- BeGeSb2 in I-42d: perturbation theory (r2SCAN) ion-clamped dielectric constant passed to AMSET 14.2
- ZnAlSiN3 in P21, (001) surface: r2SCAN meta-GGA γ_surf 2.1 J/m^2